First-principles data

| Formula | Symmetry | Functional | Result |
|---|---|---|---|
| Pt2Ag3Zn4 | C2/m | r²SCAN | average Pt Bader charge -0.90 e; average Ag Bader charge -0.06 e; average Zn Bader charge 0.49 e |
| C5H13ClN2O2S | P21/m | r²SCAN+rVV10 | average C Bader charge 0.19 e; average H Bader charge 0.15 e; average O Bader charge -1.39 e; average N Bader charge -1.22 e; average S Bader charge 3.11 e; average Cl Bader charge -0.77 e |
| Sr-Co-In compound SrCoIn4 | Pmma | r²SCAN | average Sr Bader charge 1.33 e; average Co Bader charge -0.55 e; average In Bader charge -0.20 e |
| HfTi3Al3 | P63/m | r²SCAN | average Hf Bader charge 0.66 e; average Ti Bader charge 0.59 e; average Al Bader charge -0.81 e |
| manganese gallium ruthenium oxide MnGaRuO6 | P42nm | r²SCAN+U | average Mn Bader charge 2.06 e; average Ga Bader charge 2.06 e; average Ru Bader charge 2.20 e; average O Bader charge -1.05 e |
| copper manganese chloride CuMn3Cl8 | C2/m | r²SCAN+U+rVV10 | average Cu Bader charge 1.04 e; average Mn Bader charge 1.45 e; average Cl Bader charge -0.67 e |
| Mg-Fe-Rh compound Mg5FeRh6 | Immm | r²SCAN | average Mg Bader charge 1.59 e; average Fe Bader charge 0.64 e; average Rh Bader charge -1.43 e |
| Ba-Zn-Ga compound Ba4Zn3Ga5 | P-6m2 | r²SCAN | average Ba Bader charge 1.21 e; average Zn Bader charge -0.46 e; average Ga Bader charge -0.69 e |